{"compound": "CrRu2ZnGa", "space_group": "Pmmn", "system": "2 + 2 superlattice", "method": "MACE-MPA-0 (machine-learned potential)", "mean atomic volume [Å3/atom]": 13.7}
{"compound": "orthorhombic AlPtY2", "space_group": "Amm2", "method": "DFT-PBEsol", "mean atomic volume [Å3/atom]": 22.6}